First-principles data

MoSeS (P3m1); DD-r2SCANH with spin-orbit coupling; minimum direct energy gap less the fundamental gap with the dielectric-dependent hybrid DD-r²SCANH: 0.53 eV